Crystal, Space group, Method, Shear modulus [GPa], Young's modulus [GPa]
PtRe₂N, "P6̄m2, no. 187", DFT (r2SCAN), 119, 322
Ru₂PrSi₂, "Fddd, no. 70", DFT (r2SCAN), 50, 134